Computed values

Task: estimate the r2SCAN+rVV10 result for a parallel bilayer of boron phosphide sliding from Ab Bc to Ab Ca stacking (stacking written from the bottom layer up, anion sites capitalized) (remark: this method missed its lab check).
Answer: shear domain wall width (Frenkel-Kontorova model) 5.73 nm

Task: estimate the transition-state theory on rev-vdW-DF2 with r2SCAN+rVV10's prefactor result for a single Ti adatom on monolayer MoS2 under 3% of biaxial tension (remark: the same calculation in r2SCAN+rVV10 missed its lab check on barriers; assumes that the spin changes freely along the path; functionals disagree on its spin).
Answer: surface-diffusion hop rate per path, lowest-barrier direction, 25 °C 0.15 s⁻¹, surface-diffusion hop rate per path, lowest-barrier direction, 100 °C 77 s⁻¹, surface-diffusion hop rate per path, lowest-barrier direction, 250 °C 95000 s⁻¹ and surface-diffusion hop rate per path, lowest-barrier direction, 400 °C 4.9e+06 s⁻¹

Q: What does r2SCAN with half a core hole give for an O atom (neighbours Ga at 1.84 Å (which has 4 O), Ga at 1.87 Å (4 O), Zn at 2.00 Å (4 O), In at 2.34 Å (5 O)) in amorphous mixed oxide of indium, gallium and zinc in the atomic proportions 1:4:1 (sample 5, generated by quenching, no defect introduced, smeared by 1 eV, energy axis anchored to the peak position measured for ZnO) (remark: such values missed their lab check; a learned potential made the glass)?
A: The photon energy at which the O K-edge absorption cross section first reaches 0.25 Mb is 532.92 eV, the O K-edge absorption centroid position in the 528–548 eV window is 539.34 eV, the energy position of peak 1 of 2 in the O K-edge X-ray absorption near-edge structure is 535.9 eV and the energy of the 2nd of 2 maxima in the oxygen K-edge X-ray absorption spectrum is 538.0 eV.

Task: estimate the rev-vdW-DF2 result for the band of the O-H stretch of hydrogen-bonded OH bonded to two Hf (the 2nd highest in wavenumber of 3 such; one mode per cell) at the reacting site after the step O-H* + TiCl4 → O-TiCl3* + HCl on hydroxylated m-HfO2(-111) (2.3 terminal OH and 2.3 μ-OH per nm²) (1.3 nm² surface cell) (remark: such values missed their lab check in r2SCAN+rVV10; the product may have lower forms).
Answer: ν̃_harm 3062 cm⁻¹

Task: estimate the LC-ωPBE-D3(BJ)/SMD//B3LYP-D4 result for aqueous-phase scission of the cadmium–selenium bond in Cd(OH)(H2O)2-SeH (a molecular model for CdSe) by HF (explicit solvation by 3 further H2O, 1 mol dm⁻³ etchant, direct mechanism involving no adduct, as an alternative to the lowest route found) (remark: this method missed its lab check; the metal has fewer neighbors than in many solids, so may react far more easily than its film; the metal may hold too few waters; ωB97M-V's barriers on metals are below measured ones).
Answer: Gibbs energy of activation at 25 °C taken as the largest increase from the reactants or any preceding minimum 65.7 kJ/mol

Q: What does r2SCAN+rVV10 give for atomic N adsorbed on hydroxylated MgO(111), with 13.1 bridging OH per nm² (coverage 1.09 per nm²) (remark: at best metastable, as a reacted form is lower in r2SCAN+rVV10)?
A: The substrate deformation energy E_def,sub is 0.00 eV, the interaction energy between the distorted adsorbate and distorted surface is -0.11 eV, the nonlocal dispersion contribution to the adsorption energy is -0.06 eV and the ΔZPE_ads is 0.01 eV.

Q: What does r2SCAN on HSE06 geometries give for an Os substitutional on Al in wurtzite AlN (charge 0, spin 1/2, about Cs symmetry, nucleus: Al with 4 N at 1.86 to 1.89 Å, 3.12 Å from the atom with the most spin, mean of 2 alike) (remark: the isotropic part lacks core polarization)?
A: The a_iso(²⁷Al) is -12.6 MHz and the ²⁷Al anisotropic hyperfine constant b (A∥ = a + 2b) is 1.12 MHz.

Q: What does BEEF-vdW on rescaled rev-vdW-DF2 geometries give for Pd_Ti defect at a depth of 4.6 Å in Si/Ti-terminated C54-TiSi2(131) (unit cell with a < b < c) (remark: the same calculation in rev-vdW-DF2 missed its lab check on pure metals)?
A: The Pd-for-Ti substitution energy vs. solid palladium and titanium is 1.27 eV.

Q: What does r²SCAN give for migration of the Be interstitial in HfB2 [P6/mmm, no. 191]?
A: The net Bader charge of the Be atom in the transition state is 1.24 e, the μ(Be) at the transition state is 0 Bohr magnetons, the relaxation volume ΔV_rel at the transition state is 10.1 Å3, the minimum Be-B distance at the transition state is 1.73 angstrom and the minimum Be-Hf distance at the transition state is 2.03 angstrom.

Task: estimate the DD-RSH-CAM result for an Au substitutional on Al in α-AlF3 [R-3c, no. 167] (remark: this charge state isn't settled).
Answer: shortest Au–F separation, defect charge +2 1.84 angstrom, Au displacement from the ideal lattice site, charge state +2 0.01 angstrom, shortest Au–F separation, defect charge +1 1.86 angstrom, Au displacement from the ideal lattice site, charge state +1 0.00 angstrom, shortest Au–F separation, defect charge 0 2.01 angstrom and Au displacement from the ideal lattice site, charge state 0 0.00 angstrom

Task: estimate the RPBE//rev-vdW-DF2 result for the surface reaction RuF5* → RuF4* + F* on CsCl-type RuSi (110), Ru/Si-terminated, carrying 4.1 I per nm² beforehand (supercell area of 0.97 nm²) (remark: the surface itself rearranges; an adsorbed state may be short-lived; it may split as it lands; the layer rearranges into a higher form than its reference, and a lower one may exist; no saddle, as the path falls straight to the products).
Answer: barrier along the proposed path, relative to the adsorbed reactant 0.10 eV

Task: estimate the HSE06-D3(BJ)//r2SCAN+rVV10 result for the reaction SiH2Cl2(g) + H* → SiH2Cl* + HCl(g) (exchange with a surface group; the molecule's Cl atom bonds to the surface group's H atom, and the rest of the molecule stays on the surface) at a surface N adatom on H-terminated GaN(0001)-(2×2) with N adatoms (1.05 nm² supercell) (remark: not checked against measurements; a higher saddle may lie on the way; the saddle covers only a later part of the step; the saddle may be that of another motion).
Answer: activation energy relative to the initial point of the path 2.54 eV, saddle-point energy relative to the separated reactants -0.73 eV and ΔE‡_overall, largest rise from any state to a subsequent one, desorption step included 2.98 eV

Q: What does DFT-LDA give for perovskite SrZrO3 with 1 Zr for Sr and 1 Sr vacancy in 8 formula units (lowest arrangement found, stress-free, space group Pmm2, pseudocubic axes a ≤ b ≤ c) (remark: not checked against measurements; includes local shifts around the defects)?
A: The mean polar displacement Δ_Zr along a is 0.000 angstrom, the average polar displacement of Zr along b is 0.000 angstrom and the mean polar displacement Δ_Zr along c is 0.094 angstrom.

Q: What does harmonic transition-state theory on r2SCAN+rVV10//rev-vdW-DF2 give for the reaction AlCpCl2* → AlCl2* + (Cp)* on Al/Cu-terminated θ-CuAl2(101) (remark: the same calculation in rev-vdW-DF2 missed its lab check on barriers)?
A: The log10 of the rate constant of the forward reaction in s⁻¹ at 200 °C is 7.9, the log10 of the rate constant of the forward reaction in s⁻¹ at 300 °C is 8.7, the log10 of the rate constant of the forward reaction in s⁻¹ at 400 °C is 9.3, the log10(k_rev/s⁻¹) at 300 °C, per site at unit coverages is 9.8 and the log10 of the probability of reaction per surface impingement from the gas at 300 °C is 0.0.

Task: estimate the HSE result for Ga on Al's site next to interstitial Cu in alpha-Al2O3 [R-3c] (charge +2, spin 1/2, about C1 symmetry, nucleus: O with 4 Al at 1.89 to 2.10 Å and 1 Cu at 2.00 Å, 2.0 Å from the atom with the most spin).
Answer: ¹⁷O isotropic hyperfine coupling constant -17.1 MHz, ¹⁷O anisotropic HFCC A_aniso (A∥ = A_iso + 2A_aniso) -8.51 MHz, CQ(¹⁷O) 1.92 MHz, asymmetry parameter η 0.27, site spin magnetisation (Voronoi-cell integration) 0.040 electrons and spin-up minus spin-down s occupation in the atom's PAW sphere 0.002 electrons

Task: estimate the r2SCAN+rVV10 result for wurtzite AlN with Mg on 16.7% of the cation sites and Hf on 16.7% of the cation sites ((0001) film at +3% biaxial strain, one quasi-random Al32Mg8Hf8N48 cell, lowest unconstrained path found for polarization reversal in 48 formula units) (remark: not checked against measurements).
Answer: polarization switching barrier 46.6 meV per formula unit